Calculated properties

We ran RPBE on the (11-20) surface of TaSiC2 (P63mc) (4.8 Å film) and found that its computed energy band gap is 0.0 eV.
When trigonal Ce2 O6 Zr1 (P-3m1) is calculated with DFT (PBEsol), the computed energy band gap is 1.8 eV.